First-principles data

SnSeS4 (space group P2/m), at 2 GPa
functional: r²SCAN+rVV10
remark: without LO-TO splitting
maximum zone-center phonon frequency (no LO-TO splitting): 356 1/cm

AgAuCuSbTe4 (space group P222)
functional: PBEsol+D3(BJ)
mean atomic volume: 24 Å³/atom

trigonal MnSeF (space group #156)
functional: PBEsol+DMFT
largest persistent d-electron local moment in the paramagnet: 4.514 μB
maximum equal-time d-shell moment: 4.578 μB

Sn2Sc2S5 (space group P-3m1)
functional: LDA
remark: doubtful: the gap is so narrow that the bands may be crossed or inverted
computed smallest direct gap: 0.670 eV

LiCd2GaS4 (space group I-42m)
functional: HSE03
computed band-gap energy: 2.8 eV

cubic Mg-Ti-Zn compound MgTiZn2 (space group #225)
functional: TPSS
computed band-gap energy: 0.0 eV

rhombohedral Ba3Sb2S4Te2 (space group #166)
functional: r²SCAN
remark: doubtful: it includes the strain energy of another functional's geometry
heat of formation: -1.4 eV/atom

trigonal WMoS3Te (space group #156)
functional: HSE06+D3(BJ)
computed smallest direct gap: 1.234 eV

ZrIr2Cu (space group P4/mmm)
functional: HSE12s
remark: without LO-TO splitting
maximum zone-center phonon frequency (no LO-TO splitting): 220 1/cm

trigonal hafnium titanium sulfide HfTiS4 (space group #164), biaxial ε_∥ = +3.6%, (0001) plane
functional: r²SCAN0
computed smallest direct gap: 1.936 eV

Al5P3Bi2 (space group R3m), on the lattice of Al5P3Sb2
functional: LDA
electronic DOS in a window of about ±0.2 eV centered on the Fermi energy: 0.096 states/eV per atom

rhombohedral barium lanthanum tin oxide BaLa2SnO6 (space group #146)
functional: HSE06+BSE
remark: doubtful
binding energy of the lowest Q = 0 exciton: 0.491 eV
index of refraction at 589 nm (excitons included): 2.078

tetragonal yttrium titanium silicide YTiSi (space group #129)
functional: r²SCAN
electronic DOS in a window of about ±0.4 eV centered on the Fermi energy: 0.947 states/eV per atom
maximum zone-centre vibrational frequency of the computational cell: 308.3 1/cm

tetragonal B2NP (space group #115), biaxial ε_∥ = +0.8%, (001) plane
functional: GGA-PBEsol
mean atomic volume: 9 Å³/atom

InGa5N6 (space group P3m1)
functional: r²SCAN+D4
heat of formation: -0.6 eV/atom

PdNi2Al (space group P4/mmm)
functional: EAM (force field)
elastic stiffness c44: 57.72 GPa
Poisson's ratio (Voigt–Reuss–Hill average): 0.341
polycrystalline longitudinal sound velocity: 4.386 km s⁻¹
polycrystalline transverse sound velocity: 2.156 km s⁻¹
Θ_D (elastic): 302.4 K